Calculated properties

According to hybrid DFT (HSE06), the S<sub>C</sub> defect in cubic diamond (carbon) (M<sub>tot</sub> = 0 μ_B at q = 0, M<sub>tot</sub> = 1 μ_B at q = -1) (remark: such values missed their lab check) has a Franck–Condon relaxation energy in charge state 0 after a vertical transition from charge state -1 of 0.23 eV, a Huang–Rhys factor in charge state 0, starting from the geometry of charge state -1 of 3.1, a 1D effective phonon energy ħΩ, charge 0, 0/-1 CCD of 73 meV, a Franck–Condon relaxation energy in charge state -1 after a vertical transition from charge state 0 of 0.20 eV, a Huang–Rhys factor in charge state -1, starting from the geometry of charge state 0 of 2.9 and a 1D effective phonon energy ħΩ, charge -1, 0/-1 CCD of 69 meV.
According to HISS, a vacancy of Ge next to interstitial O in zinc-blende SiGe (F-43m) (an ordered alloy, net spin 0 μB at charge 0 and 1 μB at charge -1, in a metastable form at charge -1) (remark: such values missed their lab check) has a Franck–Condon relaxation energy in charge state 0 after a vertical transition from charge state -1 of 0.17 eV, a Huang–Rhys factor in charge state 0, starting from the geometry of charge state -1 of 14, a 1D effective phonon energy ħΩ, charge 0, 0/-1 CCD of 12 meV, a Franck–Condon relaxation energy in charge state -1 after a vertical transition from charge state 0 of 0.20 eV, a Huang–Rhys factor in charge state -1, starting from the geometry of charge state 0 of 15 and a 1D effective phonon energy ħΩ, charge -1, 0/-1 CCD of 13 meV.
At the DD-r²SCAN level, the (Ti<sub>Al</sub>–H<sub>i</sub>) defect complex in aluminum nitride (total magnetic moment 0 μB for q = +2 and 1 μB for q = +1, metastable configuration at q = +1) (remark: one charge is never the lowest (negative U); the pair isn't bound at some charges; such values missed their lab check) shows a Franck–Condon relaxation energy in charge state +2 after a vertical transition from charge state +1 of 0.92 eV, a Huang–Rhys factor in charge state +2, starting from the geometry of charge state +1 of 12, a 1D effective phonon energy ħΩ, charge +2, +2/+1 CCD of 71 meV, a Franck–Condon relaxation energy in charge state +1 after a vertical transition from charge state +2 of 0.92 eV, a Huang–Rhys factor in charge state +1, starting from the geometry of charge state +2 of 13 and a 1D effective phonon energy ħΩ, charge +1, +2/+1 CCD of 66 meV.
At the hybrid DFT (HSE06) level, the (Ge<sub>Si</sub>–Na<sub>i</sub>) defect complex in α-quartz silicon dioxide (total magnetic moment 1 μB for q = 0 and 0 μB for q = -1, metastable configuration at q = -1) (remark: one charge is never the lowest (negative U); such values missed their lab check) shows a Franck–Condon relaxation energy in charge state 0 after a vertical transition from charge state -1 of 1.83 eV, a Huang–Rhys factor in charge state 0, starting from the geometry of charge state -1 of 43, a 1D effective phonon energy ħΩ, charge 0, 0/-1 CCD of 38 meV, a Franck–Condon relaxation energy in charge state -1 after a vertical transition from charge state 0 of 1.82 eV, a Huang–Rhys factor in charge state -1, starting from the geometry of charge state 0 of 47 and a 1D effective phonon energy ħΩ, charge -1, 0/-1 CCD of 33 meV.
According to DD-r²SCAN, the (Ga<sub>Si</sub>–Se<sub>Si</sub>) defect complex in silicon (M<sub>tot</sub> = 0 μ_B at q = +1, M<sub>tot</sub> = 1 μ_B at q = 0) (remark: such values missed their lab check) has a Franck–Condon relaxation energy in charge state +1 after a vertical transition from charge state 0 of 0.04 eV, a Huang–Rhys factor in charge state +1, starting from the geometry of charge state 0 of 2.1, a 1D effective phonon energy ħΩ, charge +1, +1/0 CCD of 21 meV, a Franck–Condon relaxation energy in charge state 0 after a vertical transition from charge state +1 of 0.04 eV, a Huang–Rhys factor in charge state 0, starting from the geometry of charge state +1 of 2.0 and a 1D effective phonon energy ħΩ, charge 0, +1/0 CCD of 20 meV.
According to HISS, Fe on Zr's site in monoclinic ZrO2 (P21/c) (net spin 5 μB at charge -1 and 4 μB at charge -2) (remark: such values missed their lab check) has a Franck–Condon relaxation energy in charge state -1 after a vertical transition from charge state -2 of 1.05 eV, a Huang–Rhys factor in charge state -1, starting from the geometry of charge state -2 of 18, a 1D effective phonon energy ħΩ, charge -1, -1/-2 CCD of 53 meV, a Franck–Condon relaxation energy in charge state -2 after a vertical transition from charge state -1 of 1.04 eV, a Huang–Rhys factor in charge state -2, starting from the geometry of charge state -1 of 19 and a 1D effective phonon energy ħΩ, charge -2, -1/-2 CCD of 50 meV.
At the DD-r²SCAN level, the (As<sub>Ge</sub>–P<sub>Ge</sub>) defect complex in germanium (total magnetic moment 1 μB for q = +1 and 0 μB for q = 0, metastable configuration at q = 0) (remark: the pair isn't bound at some charges; such values missed their lab check) shows a Franck–Condon relaxation energy in charge state +1 after a vertical transition from charge state 0 of 0.15 eV, a Huang–Rhys factor in charge state +1, starting from the geometry of charge state 0 of 9.6, a 1D effective phonon energy ħΩ, charge +1, +1/0 CCD of 16 meV, a Franck–Condon relaxation energy in charge state 0 after a vertical transition from charge state +1 of 0.11 eV, a Huang–Rhys factor in charge state 0, starting from the geometry of charge state +1 of 8.3 and a 1D effective phonon energy ħΩ, charge 0, +1/0 CCD of 14 meV.
At the hybrid DFT (HSE06) level, the (Ge<sub>Ga</sub>–V<sub>Ga</sub>) defect complex in gallium(III) nitride (M<sub>tot</sub> = 3 μ_B at q = +1, M<sub>tot</sub> = 2 μ_B at q = 0) (remark: the spin is unsure; such values missed their lab check) shows a Franck–Condon relaxation energy in charge state +1 after a vertical transition from charge state 0 of 0.57 eV, a Huang–Rhys factor in charge state +1, starting from the geometry of charge state 0 of 14, a 1D effective phonon energy ħΩ, charge +1, +1/0 CCD of 34 meV, a Franck–Condon relaxation energy in charge state 0 after a vertical transition from charge state +1 of 0.48 eV, a Huang–Rhys factor in charge state 0, starting from the geometry of charge state +1 of 12 and a 1D effective phonon energy ħΩ, charge 0, +1/0 CCD of 34 meV.
At the HISS level, the Si<sub>Al</sub> defect in corundum (aluminium oxide) (total magnetic moment 1 μB for q = 0 and 0 μB for q = -1, metastable configuration at q = -1) (remark: one charge is never the lowest (negative U); such values missed their lab check) shows a Franck–Condon relaxation energy in charge state 0 after a vertical transition from charge state -1 of 2.03 eV, a Huang–Rhys factor in charge state 0, starting from the geometry of charge state -1 of 28, a 1D effective phonon energy ħΩ, charge 0, 0/-1 CCD of 67 meV, a Franck–Condon relaxation energy in charge state -1 after a vertical transition from charge state 0 of 1.92 eV, a Huang–Rhys factor in charge state -1, starting from the geometry of charge state 0 of 27 and a 1D effective phonon energy ħΩ, charge -1, 0/-1 CCD of 64 meV.
At the DD-r²SCAN level, the Fe<sub>Si</sub> defect in sinoite (disilicon dinitride oxide) (M<sub>tot</sub> = 4 μ_B at q = 0, M<sub>tot</sub> = 5 μ_B at q = -1) (remark: such values missed their lab check) shows a Franck–Condon relaxation energy in charge state 0 after a vertical transition from charge state -1 of 0.89 eV, a Huang–Rhys factor in charge state 0, starting from the geometry of charge state -1 of 12, a 1D effective phonon energy ħΩ, charge 0, 0/-1 CCD of 65 meV, a Franck–Condon relaxation energy in charge state -1 after a vertical transition from charge state 0 of 1.01 eV, a Huang–Rhys factor in charge state -1, starting from the geometry of charge state 0 of 12 and a 1D effective phonon energy ħΩ, charge -1, 0/-1 CCD of 73 meV.
At the DFT (r2SCAN) level, Mn on B's site in BN (F-43m) (net spin 2 μB at charge +2 and 1 μB at charge +1) (remark: such values missed their lab check) shows a Franck–Condon relaxation energy in charge state +2 after a vertical transition from charge state +1 of 0.32 eV, a Huang–Rhys factor in charge state +2, starting from the geometry of charge state +1 of 2.6, a 1D effective phonon energy ħΩ, charge +2, +2/+1 CCD of 100 meV, a Franck–Condon relaxation energy in charge state +1 after a vertical transition from charge state +2 of 0.34 eV, a Huang–Rhys factor in charge state +1, starting from the geometry of charge state +2 of 2.7 and a 1D effective phonon energy ħΩ, charge +1, +2/+1 CCD of 108 meV.
According to HISS, the C<sub>O</sub> defect in ordered Hf<sub>0.5</sub>Zr<sub>0.5</sub>O<sub>2</sub> (Pc, #7) (at an O site coordinated by 2 Hf and 2 Zr (mean distance 2.19 Å), magnetic moment 0 μB in charge state +2 and 1 μB in charge state +1, metastable configuration in charge state +1) (remark: it has rearranged away from the named sites; one charge is never the lowest (negative U); such values missed their lab check) has a Franck–Condon relaxation energy in charge state +2 after a vertical transition from charge state +1 of 1.18 eV, a Huang–Rhys factor in charge state +2, starting from the geometry of charge state +1 of 38, a 1D effective phonon energy ħΩ, charge +2, +2/+1 CCD of 26 meV, a Franck–Condon relaxation energy in charge state +1 after a vertical transition from charge state +2 of 1.11 eV, a Huang–Rhys factor in charge state +1, starting from the geometry of charge state +2 of 34 and a 1D effective phonon energy ħΩ, charge +1, +2/+1 CCD of 27 meV.
At the hybrid DFT (HSE06) level, the (O<sub>N</sub>–H<sub>i</sub>) defect complex in β-silicon nitride (P6<sub>3</sub>/m, #176) (on N bonded to 3 Si at 1.74 Å on average, magnetization 0 μB per cell at charge -2 and 1 μB per cell at charge -3, not the lowest-energy form at charge -2) (remark: it has rearranged away from the named sites; one charge is never the lowest (negative U); the pair isn't bound at some charges; such values missed their lab check) shows a Franck–Condon relaxation energy in charge state -2 after a vertical transition from charge state -3 of 1.28 eV, a Huang–Rhys factor in charge state -2, starting from the geometry of charge state -3 of 27, a 1D effective phonon energy ħΩ, charge -2, -2/-3 CCD of 42 meV, a 1D effective phonon energy ħΩ, charge -3, -2/-3 CCD of 40 meV and an emission bandwidth at 0 K for hole capture by a center of charge -3 of 0.58 eV.
According to DFT (r2SCAN), the (N<sub>O</sub>–V<sub>Zn</sub>) defect complex in zinc(II) oxide (M<sub>tot</sub> = 2 μ_B at q = -1, M<sub>tot</sub> = 1 μ_B at q = -2) (remark: one charge is never the lowest (negative U); such values missed their lab check) has a Franck–Condon relaxation energy in charge state -1 after a vertical transition from charge state -2 of 0.32 eV, a Huang–Rhys factor in charge state -1, starting from the geometry of charge state -2 of 8.2, a 1D effective phonon energy ħΩ, charge -1, -1/-2 CCD of 21 meV, a Franck–Condon relaxation energy in charge state -2 after a vertical transition from charge state -1 of 0.39 eV, a Huang–Rhys factor in charge state -2, starting from the geometry of charge state -1 of 9.7 and a 1D effective phonon energy ħΩ, charge -2, -1/-2 CCD of 27 meV.
At the HISS level, the (Mg<sub>Si</sub>–Si<sub>C</sub>) defect complex in 4H-silicon carbide (P6<sub>3</sub>mc, #186) (Si at the h site, C at the k site, total moment 1 μB for q = +1 and 0 μB for q = 0, metastable geometry for q = 0) (remark: it has rearranged away from the named sites; one charge is never the lowest (negative U); such values missed their lab check) shows a Franck–Condon relaxation energy in charge state +1 after a vertical transition from charge state 0 of 0.63 eV, a Huang–Rhys factor in charge state +1, starting from the geometry of charge state 0 of 23, a 1D effective phonon energy ħΩ, charge +1, +1/0 CCD of 25 meV, a Franck–Condon relaxation energy in charge state 0 after a vertical transition from charge state +1 of 0.90 eV, a Huang–Rhys factor in charge state 0, starting from the geometry of charge state +1 of 37 and a 1D effective phonon energy ħΩ, charge 0, +1/0 CCD of 22 meV.
At the hybrid DFT (HSE06) level, F on As's site in zinc-blende GaAs (F-43m) (net spin 1 μB at charge +1 and 0 μB at charge 0) (remark: one charge is never the lowest (negative U); it has rearranged away from the named sites; from an extrapolated curve; such values missed their lab check) shows a Franck–Condon relaxation energy in charge state +1 after a vertical transition from charge state 0 of 0.72 eV.